With r2SCAN+D4, we obtain for γ-GeSe (space group P63mc) a smallest separation ΔE_min to the next band for near-edge hole states of 0.52 eV, a hole effective mass in the lightest direction of 0.40 mₑ, a hole effective mass in the heaviest direction of 0.66 mₑ, a splitting between the top two valence bands at the VBM of 1.05 eV and an electron effective mass averaged in the layer plane of 0.26 mₑ. Calculations on ZrSnTe (space group P4/nmm, tetragonal) with r2SCAN+rVV10 yield a V/N of 24.3 A^3/atom.